YInTe2 in No. 10 | r²SCAN+rVV10 | elastic tensor component C44: 5.7 GPa | elastic tensor component C55: 22.6 GPa | elastic tensor component C66: 15.2 GPa | elastic tensor component C15: 6.3 GPa | elastic tensor component C25: -7.3 GPa | elastic tensor component C35: -7.0 GPa
VMo4Si3 in I4/mcm | DFT-r2SCAN | elastic tensor component C11: 445 GPa | elastic tensor component C12: 179 GPa | elastic tensor component C13: 148 GPa | elastic tensor component C33: 416 GPa | elastic tensor component C44: 125 GPa | elastic tensor component C66: 142 GPa
BaGeO3 in C2/c | DFT-r2SCAN | elastic tensor component C46: -3.7 GPa
BaSi2O5 in C2/c | DFT-r2SCAN | elastic tensor component C44: 32.6 GPa | elastic tensor component C55: 35.6 GPa | elastic tensor component C66: 35.2 GPa | elastic tensor component C15: -2.3 GPa | elastic tensor component C25: -5.9 GPa | elastic tensor component C35: -7.5 GPa